First-principles data

formula & space group & case & functional & result \\
\hline
ordered Hf$_{0.5}$Ti$_{0.5}$N & P3m1 & uniaxial ε_[1$\bar{1}$00] = +1%, ε$_⊥$ = 0 & MACE-MPA-0 (machine-learned potential) & total energy per atom referenced to zero strain 1.472 meV per atom; uniaxial tensile stress (negative in compression) 4.374 GPa \\
HfCl4 & P2/c & +2.25% shear strain between [010] and [001] & PBE+D3(BJ) & total energy per atom referenced to zero strain 0.432 meV per atom; shearing stress 0.258 GPa \\
Nb$_4$Ta$_2$AsP$_5$ & Imm2 & biaxially strained by +1.5% in the (001) plane & PBEsol & total energy per atom referenced to zero strain 7.830 meV per atom; average in-plane stress (σ$_{xx}$ + σ$_{yy}$)/2 (tensile > 0) 5.471 GPa \\
AlB2-type ScB$_2$ & P6/mmm & uniaxial strain ε = -1% along [11$\bar{2}$0] & SevenNet-l3i5 (machine-learned potential) & total energy per atom referenced to zero strain 1.099 meV per atom; uniaxial tensile stress (negative in compression) -3.516 GPa \\